Crystal; Space group; System; Functional; Remark; Result
Ga4PAs3; R3m; -; PBE; -; harmonic average of the effective mass of holes over crystal directions 0.073 m₀
In₂GeSiO₇; #8; +3.6% biaxial strain in the (001) plane; PBE; doubtful; harmonic average of the effective mass of holes over crystal directions 6.438 m₀
Au₃Na₅O₄ (gold sodium oxide); #139; -; PBE; doubtful: the gap is so narrow that the bands may be inverted; harmonic average of the effective mass of holes over crystal directions 2.596 m₀
Pb2Se2VO8Cl; P21; at 2 GPa; PBEsol; doubtful; harmonic average of the effective mass of holes over crystal directions 6.544 m₀
SnSi₆C₇; #160; -; r²SCAN; -; harmonic average of the effective mass of holes over crystal directions 0.605 m₀
Sn2GeSiO8; Pm; -0.75% biaxial strain in the (001) plane; LDA; -; harmonic average of the effective mass of holes over crystal directions 1.621 m₀
WSSe; -; atomically thin sheet, +4% uniaxial strain along a shortest lattice vector; PBEsol; -; "harmonic average of the effective mass of holes over crystal directions 0.400 m₀; energy relative to the unstrained structure 17.31 meV atom⁻¹; uniaxial stress (tension positive) 4.602 N/m"
scheelite HfGeO₄; -; at 10 GPa; r²SCAN; doubtful; harmonic average of the effective mass of holes over crystal directions 1.397 m₀
orthorhombic MgSiN₂; -; +3.6% shear strain between [001] and [010]; PBEsol; -; "harmonic average of the effective mass of holes over crystal directions 1.374 m₀; energy relative to the unstrained structure 5.252 meV atom⁻¹; stress in shear 4.380 GPa"
Li₂TeO₃; #9; -0.5% biaxial strain in the (100) plane; LDA; doubtful; harmonic average of the effective mass of holes over crystal directions 1.975 m₀
ScGa₃O₆ (scandium gallium oxide); #8; +2% biaxial strain in the (001) plane; mBJ; doubtful; harmonic average of the effective mass of holes over crystal directions 1.574 m₀
MoSSe; P-6m2; -1.5% uniaxial strain along [11-20]; PBE; -; harmonic average of the effective mass of holes over crystal directions 0.818 m₀